Simulation summary

compound & symmetry & system & functional & remark & magnetic moment [Bohr magnetons per atom] & measured \\
\hline
rutile manganese(II) fluoride & - & +1.2% biaxial strain parallel to (001) & HSE03 & not the ground state & 1.67 & - \\
cubic rubidium hexafluoromanganate(IV) & - & -0.8% biaxial strain parallel to (111) & DFT (PBEsol) & - & 0.33 & - \\
FeBiI & Pmn2$_1$, No. 31 & - & r2SCAN meta-GGA & - & 0.65 & - \\
FeCo$_7$ & P$\bar{6}$m2, No. 187 & - & DFT (PBEsol) & - & 1.66 & - \\
Sr2CuSbO6 & Fm-3m & -1% uniaxial strain along [001] & DFT (PBEsol) & - & 0.00 & - \\
MnCoNi2 & Pmmm & -3% uniaxial strain along [001] & WC & - & 0.00 & - \\
Fe2HfTiO6 & R3 & at 4.5 GPa & DFT-LDA & - & 0.00 & - \\
Mn$_2$PtZn & P4/mmm, No. 123 & - & DFT (PBE) & - & 0.00 & - \\
CoMnO$_3$ & R$\bar{3}$, No. 148 & (0001) biaxial strain, ε$_∥$ = +1.6%, ε$_⊥$ = 0 & DFT (PBEsol) & not the ground state & 1.19 & unstrained CoMnO3 (ilmenite, R-3): saturation moment per atom 0.144 μB (extrapolated to 0 K and infinite field) \\
Fe5Rh4Co & P4/m & - & DFT (PBE) & - & 2.14 & - \\
Ba$_2$ZrMoO$_6$ & Fm$\bar{3}$m, No. 225 & -1.2% [111] uniaxial strain & DFT-LDA & - & 0.00 & - \\
GdGa$_3$O$_6$ & R3, No. 146 & - & DFT (PBE) & - & 0.70 & - \\
TiNiAl & Amm2, No. 38 & - & DFT (PBE) & - & 0.18 & - \\
chromium borate & R$\bar{3}$c, No. 167 & - & DFT (PBE) & - & 0.60 & - \\
C15 TaCo2 & Fd-3m & - & DFT (PBE) & - & 0.24 & - \\
VPtSi & F$\bar{4}$3m, No. 216 & - & vdW-DF2 & - & 0.33 & - \\